{"compound": "gas-phase reaction ZnHF → Zn + HF", "method": "transition-state theory on CCSD(T)//PBE0-D3(BJ)", "remark": "not checked against measurements", "log10 of the high-pressure rate constant in s⁻¹ (200 °C)": -16.3, "log10 of the high-pressure rate constant in s⁻¹ (300 °C)": -11.0, "log10 of the high-pressure rate constant in s⁻¹ (400 °C)": -7.3}
{"compound": "gas-phase reaction SiH2(NHtBu)2 → Si(NHtBu)2 + H2", "method": "transition-state theory on ωB97M-V//PBE0-D3(BJ)", "remark": "not checked against measurements", "log10 of the high-pressure rate constant in s⁻¹ (200 °C)": -19.3, "log10 of the high-pressure rate constant in s⁻¹ (300 °C)": -13.6, "log10 of the high-pressure rate constant in s⁻¹ (400 °C)": -9.6}
{"compound": "gas-phase reaction Hf(NHtBu)(OMe)3 → Hf(NH2)(OMe)3 + Me2C=CH2", "method": "transition-state theory on ωB97M(2)//PBE0-D3(BJ)", "remark": "not checked against measurements", "log10 of the high-pressure rate constant in s⁻¹ (200 °C)": -19.1, "log10 of the high-pressure rate constant in s⁻¹ (300 °C)": -13.4, "log10 of the high-pressure rate constant in s⁻¹ (400 °C)": -9.4}
{"compound": "gas-phase reaction SnH3(CF3) → SnH2 + CHF3", "method": "transition-state theory on PBE0-D3(BJ)", "remark": "not checked against measurements", "log10 of the high-pressure rate constant in s⁻¹ (200 °C)": -10.6, "log10 of the high-pressure rate constant in s⁻¹ (300 °C)": -6.3, "log10 of the high-pressure rate constant in s⁻¹ (400 °C)": -3.3}
{"compound": "gas-phase reaction Zn(NEt2)2 → ZnH(NEt2) + EtN=CHMe", "method": "transition-state theory on PBE0-D3(BJ)", "remark": "not checked against measurements", "log10 of the high-pressure rate constant in s⁻¹ (200 °C)": -6.2, "log10 of the high-pressure rate constant in s⁻¹ (300 °C)": -2.7, "log10 of the high-pressure rate constant in s⁻¹ (400 °C)": -0.2}
{"compound": "gas-phase reaction Sb(OMe)3 → SbH(OMe)2 + HCHO", "method": "transition-state theory on PBE0-D3(BJ)", "remark": "not checked against measurements", "log10 of the high-pressure rate constant in s⁻¹ (200 °C)": -7.6, "log10 of the high-pressure rate constant in s⁻¹ (300 °C)": -4.0, "log10 of the high-pressure rate constant in s⁻¹ (400 °C)": -1.4}
{"compound": "gas-phase reaction Y(nPr)3 → YH(nPr)2 + propene", "method": "transition-state theory on CCSD(T)//PBE0-D3(BJ)", "remark": "not checked against measurements; the saddle lies below the separated products", "log10 of the high-pressure rate constant in s⁻¹ (200 °C)": 5.6, "log10 of the high-pressure rate constant in s⁻¹ (300 °C)": 7.0, "log10 of the high-pressure rate constant in s⁻¹ (400 °C)": 8.0}
{"compound": "gas-phase reaction ZnCl(NHEt) → ZnCl(NH2) + C2H4", "method": "transition-state theory on ωB97M-V//PBE0-D3(BJ)", "remark": "not checked against measurements", "log10 of the high-pressure rate constant in s⁻¹ (200 °C)": -17.6, "log10 of the high-pressure rate constant in s⁻¹ (300 °C)": -12.3, "log10 of the high-pressure rate constant in s⁻¹ (400 °C)": -8.5}
{"compound": "gas-phase reaction SbH2(NCO) → SbH + HNCO", "method": "transition-state theory on ωB97M(2)//PBE0-D3(BJ)", "remark": "not checked against measurements; the products need a change of spin", "log10 of the high-pressure rate constant in s⁻¹ (200 °C)": -9.5, "log10 of the high-pressure rate constant in s⁻¹ (300 °C)": -5.4, "log10 of the high-pressure rate constant in s⁻¹ (400 °C)": -2.6}
{"compound": "gas-phase reaction TeH(nPr) → Te + C3H8", "method": "transition-state theory on PBE0-D3(BJ)", "remark": "not checked against measurements; the products need a change of spin", "log10 of the high-pressure rate constant in s⁻¹ (200 °C)": -4.2, "log10 of the high-pressure rate constant in s⁻¹ (300 °C)": -1.2, "log10 of the high-pressure rate constant in s⁻¹ (400 °C)": 1.0}
{"compound": "gas-phase reaction Sn(OtBu)2 → Sn(OH)(OtBu) + Me2C=CH2", "method": "transition-state theory on r2SCAN-D4//PBE0-D3(BJ)", "remark": "not checked against measurements", "log10 of the high-pressure rate constant in s⁻¹ (200 °C)": -10.7, "log10 of the high-pressure rate constant in s⁻¹ (300 °C)": -6.4, "log10 of the high-pressure rate constant in s⁻¹ (400 °C)": -3.4}
{"compound": "the gas-phase reaction BiH2(SMe) → BiH + MeSH", "method": "transition-state theory on r2SCAN-D4//PBE0-D3(BJ)", "remark": "not checked against measurements; the products need a change of spin", "log10 of the high-pressure rate constant in s⁻¹ (200 °C)": 1.4, "log10 of the high-pressure rate constant in s⁻¹ (300 °C)": 3.5, "log10 of the high-pressure rate constant in s⁻¹ (400 °C)": 5.0}
{"compound": "the gas-phase reaction Hf(iPr)(NMe2)3 → HfH(NMe2)3 + propene", "method": "transition-state theory on CCSD(T)//PBE0-D3(BJ)", "remark": "not checked against measurements", "log10 of the high-pressure rate constant in s⁻¹ (200 °C)": -2.9, "log10 of the high-pressure rate constant in s⁻¹ (300 °C)": -0.2, "log10 of the high-pressure rate constant in s⁻¹ (400 °C)": 1.8}
{"compound": "gas-phase reaction Zr(NMe2)4 → ZrH(NMe2)3 + MeN=CH2", "method": "transition-state theory on ωB97M(2)//PBE0-D3(BJ)", "remark": "not checked against measurements; the saddle lies below the separated products", "log10 of the high-pressure rate constant in s⁻¹ (200 °C)": -6.1, "log10 of the high-pressure rate constant in s⁻¹ (300 °C)": -2.7, "log10 of the high-pressure rate constant in s⁻¹ (400 °C)": -0.3}
{"compound": "gas-phase reaction AsH2(OMe) → AsH + MeOH", "method": "transition-state theory on r2SCAN-D4//PBE0-D3(BJ)", "remark": "not checked against measurements; the products need a change of spin", "log10 of the high-pressure rate constant in s⁻¹ (200 °C)": -8.8, "log10 of the high-pressure rate constant in s⁻¹ (300 °C)": -4.9, "log10 of the high-pressure rate constant in s⁻¹ (400 °C)": -2.1}
{"compound": "gas-phase reaction TeH(SH) → Te + H2S", "method": "transition-state theory on CCSD(T)//PBE0-D3(BJ)", "remark": "not checked against measurements; the products need a change of spin", "log10 of the high-pressure rate constant in s⁻¹ (200 °C)": -2.3, "log10 of the high-pressure rate constant in s⁻¹ (300 °C)": 0.4, "log10 of the high-pressure rate constant in s⁻¹ (400 °C)": 2.3}